| Compound | Symmetry | Case | Theory | Lattice constant a [Å] | Lattice constant c [Å] | Density [g/cm³] | Mean distance to the nearest neighbour [Å] | Shortest distance from Ir to its first shell of neighbours [Å] | Longest distance from Ir to its first shell of neighbours [Å] |
|---|---|---|---|---|---|---|---|---|---|
| trigonal Ir2AgCuAl12 | #156 | 15 GPa | r²SCAN | 4.199 | 14.89 | 6.426 | 2.441 | 2.415 | 2.821 |